Calculated properties

[r2SCAN meta-GGA] PbBi2Nb2O9 (Cmc21), at 300 K: intragrain lattice thermal conductivity along a for a grain size of 100 nm = 0.97 W m-1 K-1, κ_L ∥ b (within one 100 nm grain) = 1.4 W m-1 K-1, c-axis κ_ph within one 100 nm crystallite = 1.5 W m-1 K-1